Relaxed structures from a DFT study of Mg on Zr's site at the prismatic ⟨a⟩ edge dislocation in Zr (P63/mmc)

They can include metastable forms and reference structures, such as a clean host or a free molecule. Learned potentials proposed many of the starting structures, and made any amorphous part.

The defect in the dipole's cell (MgZr647), relaxed in PBEsol with the first 416 atoms held:
648
Lattice="42.8226 0 0 1.4974 33.2304 0 0 0 10.2462" pbc="T T T"
Zr 35.514 1.585 0.002
Zr 22.397 1.718 0.001
Zr 38.797 1.658 0.001
Zr 19.105 1.843 0.001
Zr 42.098 1.768 0.001
Zr 2.595 1.905 0.001
Zr 5.899 1.98 0.001
Zr 9.207 1.999 0
Zr 12.515 1.992 0
Zr 15.815 1.95 0.001
Zr 27.325 4.314 0.002
Zr 30.59 4.271 0.002
Zr 33.858 4.281 0.002
Zr 37.131 4.336 0.002
Zr 24.057 4.397 0.002
Zr 40.414 4.427 0.001
Zr 20.778 4.509 0.001
Zr 0.894 4.551 0.001
Zr 17.471 4.646 0.001
Zr 4.231 4.682 0.001
Zr 7.544 4.727 0
Zr 10.853 4.735 0
Zr 14.162 4.714 0.001
Zr 28.981 7.032 0.002
Zr 32.212 7.011 0.002
Zr 35.45 7.041 0.002
Zr 25.745 7.098 0.002
Zr 38.702 7.116 0.001
Zr 22.488 7.199 0.002
Zr 41.988 7.227 0.001
Zr 19.185 7.325 0.002
Zr 2.51 7.369 0
Zr 5.886 7.537 -0.001
Zr 15.815 7.493 0.002
Zr 9.193 7.571 0
Zr 12.492 7.559 0
Zr 27.467 9.833 0.002
Zr 30.615 9.784 0.002
Zr 33.768 9.786 0.002
Zr 36.917 9.84 0.002
Zr 24.33 9.92 0.002
Zr 40.05 9.937 0.001
Zr 21.213 10.041 0.002
Zr 43.151 10.082 0
Zr 18.153 10.219 0.001
Zr 3.355 10.304 0
Zr 6.324 10.525 0
Zr 15.158 10.459 0
Zr 9.267 10.57 -0.001
Zr 12.204 10.558 0.001
Zr 41.447 12.831 0.001
Zr 1.659 13.036 0
Zr 19.847 12.976 0.001
Zr 4.687 13.236 0
Zr 16.818 13.181 0.001
Zr 7.727 13.33 0
Zr 10.751 13.344 0
Zr 13.777 13.309 0.001
Zr 42.86 15.772 0.001
Zr 18.414 15.911 0.001
Zr 3.085 15.954 0
Zr 15.351 16.044 0
Zr 6.154 16.076 0
Zr 9.221 16.135 0
Zr 12.281 16.124 0
Zr 1.485 18.677 0.001
Zr 4.565 18.797 0
Zr 16.923 18.771 0
Zr 7.654 18.88 0
Zr 10.747 18.906 0
Zr 13.839 18.861 0
Zr 2.952 21.513 0.001
Zr 6.061 21.604 0
Zr 12.302 21.647 0
Zr 15.416 21.59 0
Zr 9.18 21.653 0
Zr 1.312 24.213 0.001
Zr 4.434 24.31 0.001
Zr 17.028 24.303 0
Zr 7.579 24.374 0
Zr 10.735 24.395 0
Zr 13.888 24.37 0
Zr 2.624 26.989 0.001
Zr 5.873 27.066 0.001
Zr 9.109 27.109 0
Zr 12.341 27.111 0
Zr 15.57 27.069 0
Zr 43.692 29.613 0.001
Zr 4.163 29.723 0.001
Zr 17.263 29.738 0
Zr 7.441 29.791 0
Zr 10.717 29.817 0
Zr 13.992 29.8 0
Zr 41.984 32.232 0.001
Zr 22.217 32.285 0.001
Zr 2.478 32.367 0.001
Zr 18.929 32.405 0.001
Zr 5.774 32.464 0.001
Zr 9.064 32.509 0
Zr 12.359 32.514 0
Zr 15.648 32.483 0.001
Zr 37.167 0.782 2.563
Zr 20.722 0.927 2.562
Zr 40.465 0.885 2.563
Zr 0.959 1.019 2.562
Zr 17.437 1.04 2.562
Zr 4.252 1.104 2.562
Zr 7.548 1.144 2.562
Zr 10.858 1.146 2.562
Zr 14.158 1.115 2.562
Zr 28.945 3.427 2.563
Zr 32.221 3.416 2.563
Zr 35.497 3.45 2.563
Zr 25.674 3.481 2.563
Zr 38.778 3.525 2.563
Zr 22.4 3.577 2.563
Zr 42.074 3.641 2.563
Zr 19.111 3.702 2.562
Zr 2.565 3.772 2.562
Zr 5.868 3.815 2.562
Zr 9.192 3.811 2.562
Zr 12.52 3.81 2.562
Zr 15.829 3.793 2.562
Zr 30.59 6.118 2.563
Zr 33.822 6.127 2.563
Zr 24.126 6.227 2.563
Zr 27.36 6.154 2.563
Zr 37.06 6.177 2.563
Zr 20.871 6.325 2.563
Zr 40.314 6.259 2.563
Zr 0.78 6.364 2.562
Zr 4.149 6.444 2.561
Zr 7.514 6.436 2.561
Zr 10.855 6.436 2.562
Zr 14.204 6.439 2.563
Zr 17.565 6.43 2.563
Zr 32.183 8.837 2.564
Zr 25.886 8.916 2.563
Zr 29.029 8.854 2.564
Zr 35.339 8.866 2.564
Zr 38.481 8.937 2.563
Zr 22.765 9.011 2.563
Zr 41.598 9.038 2.562
Zr 19.672 9.122 2.563
Zr 1.852 9.156 2.561
Zr 7.788 9.242 2.561
Zr 10.742 9.245 2.56
Zr 13.693 9.245 2.559
Zr 4.849 9.253 2.56
Zr 16.643 9.253 2.563
Zr 36.851 11.641 2.563
Zr 24.39 11.719 2.563
Zr 39.957 11.738 2.563
Zr 21.299 11.835 2.563
Zr 43.042 11.869 2.562
Zr 3.256 12.031 2.561
Zr 18.245 11.991 2.562
Zr 6.252 12.135 2.561
Zr 9.245 12.12 2.561
Zr 12.247 12.128 2.562
Zr 15.234 12.129 2.562
Zr 41.419 14.58 2.563
Zr 19.847 14.716 2.562
Zr 1.649 14.751 2.562
Zr 4.686 14.91 2.562
Zr 16.806 14.877 2.562
Zr 7.721 14.977 2.562
Zr 10.741 14.984 2.562
Zr 13.764 14.97 2.562
Zr 42.862 17.494 2.562
Zr 18.396 17.64 2.562
Zr 3.083 17.668 2.562
Zr 6.146 17.778 2.561
Zr 9.209 17.829 2.561
Zr 12.265 17.821 2.561
Zr 15.333 17.754 2.562
Zr 1.455 20.429 2.563
Zr 16.929 20.532 2.562
Zr 4.534 20.555 2.562
Zr 7.631 20.631 2.562
Zr 13.832 20.615 2.561
Zr 10.731 20.654 2.562
Zr 2.863 23.314 2.562
Zr 6 23.404 2.562
Zr 12.303 23.443 2.561
Zr 15.45 23.387 2.561
Zr 9.15 23.45 2.561
Zr 43.78 26.027 2.563
Zr 4.234 26.131 2.562
Zr 17.187 26.119 2.561
Zr 7.483 26.199 2.562
Zr 10.718 26.221 2.562
Zr 13.95 26.192 2.561
Zr 42.052 28.706 2.563
Zr 2.528 28.824 2.562
Zr 18.88 28.819 2.561
Zr 5.808 28.908 2.562
Zr 15.611 28.906 2.561
Zr 9.079 28.956 2.562
Zr 12.346 28.957 2.561
Zr 40.349 31.346 2.563
Zr 20.542 31.496 2.562
Zr 43.67 31.486 2.562
Zr 4.143 31.59 2.562
Zr 17.265 31.596 2.562
Zr 7.425 31.656 2.562
Zr 10.708 31.683 2.562
Zr 13.991 31.662 2.562
Zr 35.515 1.585 5.125
Zr 22.397 1.718 5.124
Zr 38.797 1.658 5.125
Zr 19.105 1.843 5.124
Zr 42.098 1.768 5.124
Zr 2.595 1.905 5.124
Zr 5.899 1.98 5.124
Zr 9.207 1.999 5.123
Zr 12.515 1.992 5.123
Zr 15.815 1.95 5.124
Zr 27.325 4.314 5.125
Zr 30.59 4.271 5.125
Zr 33.857 4.28 5.125
Zr 37.131 4.336 5.125
Zr 24.057 4.397 5.125
Zr 40.414 4.427 5.124
Zr 20.778 4.509 5.124
Zr 0.894 4.551 5.124
Zr 17.471 4.646 5.124
Zr 4.231 4.682 5.124
Zr 7.544 4.728 5.123
Zr 10.853 4.735 5.123
Zr 14.162 4.714 5.124
Zr 28.981 7.032 5.125
Zr 32.212 7.011 5.125
Zr 35.45 7.041 5.125
Zr 25.745 7.098 5.125
Zr 38.702 7.116 5.125
Zr 22.489 7.199 5.125
Zr 41.988 7.227 5.124
Zr 19.185 7.325 5.125
Zr 2.51 7.369 5.123
Zr 5.886 7.537 5.122
Zr 15.815 7.493 5.125
Zr 9.193 7.571 5.123
Zr 12.492 7.559 5.123
Zr 27.467 9.833 5.125
Zr 30.615 9.784 5.125
Zr 33.768 9.786 5.125
Zr 36.917 9.84 5.125
Zr 24.33 9.92 5.125
Zr 40.05 9.937 5.124
Zr 21.213 10.041 5.125
Zr 43.151 10.082 5.123
Zr 18.153 10.219 5.124
Zr 3.355 10.304 5.123
Zr 6.324 10.525 5.123
Zr 15.158 10.459 5.123
Zr 9.267 10.57 5.123
Zr 12.204 10.558 5.124
Zr 41.447 12.831 5.124
Zr 1.659 13.036 5.123
Zr 19.847 12.975 5.125
Zr 4.687 13.236 5.123
Zr 16.818 13.181 5.124
Zr 7.727 13.33 5.123
Zr 10.75 13.344 5.123
Zr 13.776 13.309 5.124
Zr 42.86 15.772 5.124
Zr 18.414 15.911 5.124
Zr 3.085 15.954 5.123
Zr 15.351 16.044 5.124
Zr 6.154 16.076 5.123
Zr 9.221 16.135 5.123
Zr 12.281 16.124 5.123
Zr 1.485 18.677 5.124
Zr 4.565 18.797 5.123
Zr 16.923 18.771 5.124
Zr 7.654 18.88 5.123
Zr 10.747 18.906 5.123
Zr 13.839 18.861 5.123
Zr 2.952 21.513 5.124
Zr 6.061 21.604 5.123
Zr 12.302 21.647 5.123
Zr 15.416 21.59 5.123
Zr 9.18 21.653 5.123
Zr 1.312 24.213 5.125
Zr 4.434 24.31 5.124
Zr 17.028 24.303 5.123
Zr 7.579 24.374 5.123
Zr 10.735 24.395 5.123
Zr 13.888 24.37 5.123
Zr 2.624 26.989 5.124
Zr 5.873 27.066 5.124
Zr 9.109 27.109 5.123
Zr 12.341 27.111 5.123
Zr 15.57 27.069 5.123
Zr 43.693 29.613 5.124
Zr 4.163 29.723 5.124
Zr 17.263 29.738 5.123
Zr 7.441 29.791 5.123
Zr 10.717 29.817 5.123
Zr 13.992 29.8 5.123
Zr 41.984 32.232 5.124
Zr 22.217 32.285 5.124
Zr 2.478 32.367 5.124
Zr 18.929 32.405 5.124
Zr 5.774 32.464 5.124
Zr 9.064 32.509 5.124
Zr 12.359 32.514 5.123
Zr 15.648 32.483 5.124
Zr 37.167 0.782 7.686
Zr 20.722 0.927 7.685
Zr 40.465 0.885 7.686
Zr 0.959 1.019 7.685
Zr 17.437 1.04 7.685
Zr 4.252 1.104 7.685
Zr 7.547 1.144 7.685
Zr 10.857 1.146 7.685
Zr 14.158 1.115 7.685
Zr 28.945 3.427 7.686
Zr 32.221 3.416 7.686
Zr 35.497 3.45 7.686
Zr 25.674 3.481 7.686
Zr 38.778 3.526 7.686
Zr 22.4 3.577 7.686
Zr 42.074 3.641 7.686
Zr 19.111 3.702 7.685
Zr 2.565 3.772 7.686
Zr 5.868 3.815 7.685
Zr 9.192 3.811 7.685
Zr 12.52 3.81 7.685
Zr 15.829 3.793 7.685
Zr 30.59 6.118 7.686
Zr 33.822 6.127 7.686
Zr 24.126 6.227 7.686
Zr 27.36 6.154 7.686
Zr 37.06 6.177 7.686
Zr 20.871 6.325 7.686
Zr 40.314 6.259 7.686
Zr 0.78 6.364 7.685
Zr 4.149 6.444 7.684
Zr 7.513 6.436 7.684
Zr 10.855 6.436 7.685
Zr 14.203 6.439 7.686
Zr 17.565 6.43 7.686
Zr 32.183 8.837 7.687
Zr 25.886 8.916 7.686
Zr 29.029 8.854 7.687
Zr 35.339 8.866 7.687
Zr 38.481 8.937 7.686
Zr 22.765 9.011 7.686
Zr 41.598 9.038 7.685
Zr 19.672 9.122 7.686
Zr 1.852 9.156 7.684
Zr 7.788 9.242 7.684
Zr 10.742 9.245 7.683
Zr 13.693 9.245 7.682
Zr 4.849 9.253 7.683
Zr 16.643 9.253 7.686
Zr 36.851 11.641 7.686
Zr 24.39 11.719 7.686
Zr 39.957 11.738 7.686
Zr 21.299 11.835 7.686
Zr 43.042 11.869 7.685
Zr 3.256 12.031 7.684
Zr 18.245 11.991 7.685
Zr 6.252 12.135 7.684
Zr 9.245 12.12 7.684
Zr 12.247 12.129 7.685
Zr 15.234 12.129 7.685
Zr 41.419 14.58 7.686
Zr 19.847 14.716 7.685
Zr 1.649 14.751 7.685
Zr 4.686 14.91 7.685
Zr 16.806 14.877 7.685
Zr 7.721 14.977 7.685
Zr 10.741 14.984 7.685
Zr 13.764 14.969 7.685
Zr 42.862 17.494 7.685
Zr 18.396 17.64 7.685
Zr 3.083 17.668 7.685
Zr 6.146 17.778 7.684
Zr 9.209 17.829 7.684
Zr 12.265 17.821 7.684
Zr 15.333 17.754 7.685
Zr 1.455 20.429 7.686
Zr 16.929 20.532 7.684
Zr 4.534 20.555 7.685
Zr 7.631 20.631 7.685
Zr 13.832 20.615 7.684
Zr 10.731 20.654 7.685
Zr 2.863 23.314 7.685
Zr 6 23.404 7.685
Zr 12.303 23.443 7.684
Zr 15.45 23.387 7.684
Zr 9.15 23.45 7.684
Zr 43.78 26.027 7.686
Zr 4.234 26.131 7.685
Zr 17.187 26.119 7.684
Zr 7.483 26.199 7.685
Zr 10.719 26.221 7.684
Zr 13.95 26.192 7.684
Zr 42.052 28.706 7.686
Zr 2.528 28.824 7.685
Zr 18.88 28.819 7.685
Zr 5.808 28.908 7.685
Zr 15.611 28.906 7.684
Zr 9.079 28.956 7.684
Zr 12.346 28.957 7.685
Zr 40.349 31.346 7.686
Zr 20.542 31.496 7.685
Zr 43.67 31.486 7.686
Zr 4.143 31.59 7.685
Zr 17.265 31.596 7.685
Zr 7.425 31.656 7.685
Zr 10.708 31.683 7.685
Zr 13.991 31.662 7.685
Zr 32.232 1.548 0.001
Zr 25.673 1.621 0.001
Zr 28.948 1.56 0.002
Zr 29.076 12.606 0.002
Zr 32.179 12.576 0.001
Zr 35.278 12.611 0.001
Zr 25.979 12.684 0.002
Zr 38.374 12.694 0.001
Zr 22.894 12.796 0.002
Zr 30.637 15.4 0.002
Zr 27.571 15.465 0
Zr 36.759 15.466 0.003
Zr 24.501 15.561 0.003
Zr 39.819 15.588 0.002
Zr 21.459 15.732 0.001
Zr 29.135 18.249 0.004
Zr 32.151 18.246 0.003
Zr 26.079 18.317 0
Zr 38.215 18.342 0.001
Zr 23.049 18.488 -0.001
Zr 41.252 18.514 0
Zr 19.998 18.652 0
Zr 30.639 21.124 0.044
Zr 36.634 21.095 0
Zr 21.604 21.378 -0.001
Zr 42.686 21.39 0.002
Zr 18.517 21.498 0
Zr 26.265 23.956 0.022
Zr 35.055 23.993 0.03
Zr 38.015 23.976 0.014
Zr 23.236 24.096 0.005
Zr 41.038 24.099 0.002
Zr 20.148 24.205 0
Zr 25.395 26.779 0.003
Zr 28.763 26.782 0.004
Zr 32.116 26.779 0.005
Zr 35.467 26.794 0.003
Zr 38.828 26.786 0.002
Zr 22.069 26.893 0.002
Zr 42.169 26.886 0.003
Zr 18.807 26.991 0.001
Zr 27.114 29.426 -0.001
Zr 30.432 29.414 0.001
Zr 33.765 29.411 0
Zr 37.087 29.419 0.003
Zr 23.832 29.505 0.002
Zr 40.382 29.479 0.001
Zr 20.539 29.639 0.001
Zr 28.785 32.103 0.001
Zr 32.09 32.078 0.002
Zr 35.4 32.089 0.002
Zr 38.691 32.142 0.001
Zr 25.502 32.175 0.001
Zr 27.289 0.74 2.563
Zr 30.582 0.716 2.563
Zr 33.877 0.728 2.563
Zr 24.009 0.812 2.562
Zr 27.494 11.632 2.563
Zr 30.61 11.583 2.563
Zr 33.733 11.585 2.563
Zr 32.162 14.328 2.562
Zr 25.983 14.448 2.562
Zr 29.066 14.365 2.562
Zr 35.251 14.367 2.563
Zr 38.341 14.454 2.563
Zr 22.902 14.556 2.562
Zr 30.62 17.112 2.561
Zr 33.683 17.108 2.561
Zr 27.547 17.182 2.562
Zr 36.752 17.18 2.562
Zr 24.479 17.295 2.562
Zr 39.818 17.309 2.563
Zr 21.436 17.472 2.562
Zr 29.103 19.927 2.561
Zr 32.158 19.904 2.56
Zr 35.168 19.909 2.561
Zr 26.068 20.019 2.562
Zr 38.21 20.032 2.563
Zr 23.046 20.227 2.562
Zr 41.232 20.239 2.563
Zr 20.007 20.411 2.562
Zr 27.759 22.715 2.562
Zr 33.544 22.663 2.56
Zr 36.52 22.739 2.564
Mg 30.658 22.759 2.562
Zr 24.755 22.978 2.561
Zr 39.52 22.974 2.563
Zr 21.701 23.168 2.561
Zr 42.571 23.182 2.563
Zr 18.587 23.296 2.561
Zr 27.154 25.703 2.562
Zr 30.467 25.74 2.561
Zr 33.774 25.68 2.563
Zr 37.083 25.721 2.564
Zr 23.767 25.892 2.562
Zr 40.453 25.891 2.564
Zr 20.452 26.014 2.561
Zr 28.776 28.522 2.563
Zr 32.097 28.509 2.562
Zr 35.409 28.517 2.563
Zr 25.479 28.565 2.562
Zr 38.722 28.564 2.563
Zr 22.161 28.707 2.562
Zr 30.428 31.24 2.563
Zr 33.741 31.235 2.563
Zr 27.124 31.27 2.563
Zr 37.049 31.263 2.563
Zr 23.837 31.369 2.562
Zr 32.232 1.548 5.125
Zr 25.673 1.621 5.125
Zr 28.948 1.56 5.125
Zr 29.076 12.606 5.123
Zr 32.178 12.576 5.123
Zr 35.278 12.611 5.124
Zr 25.979 12.684 5.124
Zr 38.374 12.694 5.125
Zr 22.894 12.796 5.125
Zr 30.637 15.4 5.121
Zr 33.691 15.409 5.126
Zr 27.571 15.465 5.124
Zr 36.759 15.465 5.123
Zr 24.501 15.561 5.123
Zr 39.819 15.588 5.125
Zr 21.459 15.731 5.124
Zr 29.135 18.248 5.117
Zr 32.151 18.246 5.118
Zr 35.182 18.246 5.125
Zr 26.079 18.316 5.124
Zr 38.215 18.342 5.124
Zr 23.049 18.488 5.125
Zr 41.252 18.514 5.125
Zr 19.998 18.652 5.124
Zr 27.644 21.054 5.13
Zr 30.639 21.124 5.078
Zr 33.651 21.079 5.122
Zr 36.634 21.095 5.126
Zr 24.647 21.214 5.128
Zr 39.637 21.231 5.129
Zr 21.604 21.378 5.124
Zr 42.686 21.39 5.124
Zr 18.518 21.498 5.123
Zr 26.264 23.956 5.101
Zr 35.056 23.994 5.099
Zr 38.016 23.976 5.114
Zr 23.236 24.096 5.118
Zr 41.038 24.099 5.126
Zr 20.147 24.206 5.123
Zr 25.395 26.779 5.121
Zr 28.763 26.783 5.12
Zr 32.115 26.779 5.119
Zr 35.466 26.794 5.123
Zr 38.827 26.786 5.127
Zr 22.069 26.893 5.122
Zr 42.17 26.886 5.124
Zr 18.807 26.992 5.123
Zr 27.114 29.426 5.126
Zr 30.432 29.415 5.125
Zr 33.765 29.411 5.125
Zr 37.088 29.419 5.123
Zr 23.832 29.505 5.123
Zr 40.382 29.479 5.125
Zr 20.539 29.638 5.123
Zr 28.785 32.103 5.124
Zr 32.09 32.078 5.124
Zr 35.4 32.089 5.124
Zr 38.691 32.142 5.125
Zr 25.502 32.176 5.124
Zr 29.164 23.982 5.189
Zr 32.136 23.972 5.181
Zr 27.291 0.738 7.686
Zr 30.582 0.713 7.686
Zr 33.878 0.726 7.686
Zr 24.008 0.81 7.686
Zr 27.493 11.63 7.686
Zr 30.61 11.58 7.686
Zr 33.734 11.584 7.686
Zr 32.16 14.326 7.685
Zr 25.982 14.446 7.685
Zr 29.066 14.361 7.685
Zr 35.254 14.367 7.686
Zr 38.341 14.453 7.686
Zr 22.902 14.555 7.685
Zr 30.62 17.093 7.684
Zr 33.677 17.112 7.684
Zr 27.555 17.177 7.685
Zr 36.751 17.172 7.685
Zr 24.482 17.285 7.685
Zr 39.817 17.308 7.686
Zr 21.436 17.47 7.685
Zr 29.136 19.904 7.684
Zr 32.122 19.893 7.684
Zr 35.164 19.914 7.684
Zr 26.072 20.014 7.685
Zr 38.208 20.027 7.686
Zr 23.046 20.226 7.685
Zr 41.234 20.243 7.686
Zr 20.007 20.412 7.685
Zr 27.703 22.719 7.685
Zr 30.662 22.666 7.684
Zr 33.615 22.662 7.682
Zr 36.544 22.738 7.687
Zr 24.746 22.995 7.684
Zr 39.515 22.988 7.687
Zr 21.701 23.172 7.684
Zr 42.569 23.18 7.686
Zr 18.587 23.296 7.684
Zr 27.156 25.688 7.685
Zr 30.468 25.678 7.685
Zr 33.764 25.657 7.686
Zr 37.08 25.711 7.687
Zr 23.75 25.892 7.685
Zr 40.46 25.897 7.687
Zr 20.448 26.016 7.684
Zr 28.78 28.507 7.686
Zr 32.101 28.493 7.686
Zr 35.41 28.506 7.686
Zr 25.474 28.559 7.685
Zr 38.72 28.561 7.686
Zr 22.159 28.706 7.685
Zr 30.43 31.233 7.686
Zr 33.742 31.232 7.686
Zr 27.125 31.269 7.686
Zr 37.048 31.258 7.686
Zr 23.837 31.367 7.685
Zr 33.69 15.409 10.245
Zr 35.182 18.246 10.244
Zr 27.644 21.053 10.24
Zr 33.651 21.079 10.245
Zr 24.647 21.214 10.242
Zr 39.637 21.23 10.244
Zr 29.164 23.981 10.179
Zr 32.136 23.97 10.191
